Calculated properties

With DFT-r2SCAN, we obtain for Sr3La5Al4Hf4O24 (R3, #146) (remark: the magnetic order is undecided) a largest site-resolved magnetic moment of 0.19 μB, a magnetisation μ0M of 0.02 T and an E(lowest non-FM order) − E(FM) of 0.0 meV per magnetic atom.

With r2SCAN+rVV10, we obtain for Ba2Y9B12 (P321) (remark: the magnetic order is undecided) a largest site-resolved magnetic moment of 0.21 μB, a magnetisation μ0M of 0.08 T and an abs(P(EF)) of 6 %.

With DFT-HSE06, we obtain for SrLa23V7O44(CO4) (Pm) (remark: the magnetic order is undecided) a largest site-resolved magnetic moment of 1.44 μB, a magnetisation μ0M of 0.13 T and an E(lowest non-FM order) − E(FM) of 0.0 meV per magnetic atom.

With DFT-r2SCAN, we obtain for K3BaTcSb3F24 (Pmm2, #25) (remark: the magnetic order is undecided) a largest site-resolved magnetic moment of 1.71 μB, a magnetisation μ0M of 0.07 T and an E(lowest non-FM order) − E(FM) of -1 meV per magnetic atom.

Calculations on Sr5V3O13 (P63/m, #176) with DFT-HSE06 yield a largest site-resolved magnetic moment of 0.90 μB, a magnetisation μ0M of 0.00 T and an E(lowest non-FM order) − E(FM) of -5 meV per magnetic atom.

Calculations on Li3Fe3Ga2Se8 (P-4, #81) with DFT-r2SCAN (remark: the magnetic order is undecided) yield a largest site-resolved magnetic moment of 3.50 μB, a magnetisation μ0M of 0.16 T, an abs(P(EF)) of 93 % and an E(lowest non-FM order) − E(FM) of -101 meV per magnetic atom.

Calculations on MnIn23As8Se23Br (Cm, #8) with r2SCAN+rVV10 (remark: the magnetic order is undecided) yield a largest site-resolved magnetic moment of 4.30 μB, a magnetisation μ0M of 0.04 T and an E(lowest non-FM order) − E(FM) of 0.0 meV per magnetic atom.

With DFT-PBEsol, we obtain for NbNi8 (I4/mmm, #139) (remark: the magnetic order is undecided) a largest site-resolved magnetic moment of 0.16 μB, a magnetisation μ0M of 0.11 T, an abs(P(EF)) of 36 % and an E(lowest non-FM order) − E(FM) of 0.0 meV per magnetic atom.